Calculated properties

Task: estimate the DFT-r2SCAN result for Mn5NiCo4 (space group P4/mmm, No. 123).
Answer: atomic volume 11.7 Å³/atom

Q: What does WC give for the Y3Rh2PdIn3 (10-10) surface (space group P-62m, No. 189) (thickness t = 6.5 Å) (remark: doubtful: it includes the strain energy of another functional's geometry)?
A: The specific surface energy is 1.49 J m⁻².